First-principles data

Within r2SCAN+rVV10 with HSE06 band edges, a phosphorus interstitial defect in galena (PbS) [Fm-3m] (remark: a lower state may be missing; a further charge may be stable; this method missed its lab check) is found to have a maximum stable charge state, q_max of 3 e and a lowest stable net charge of -1 e.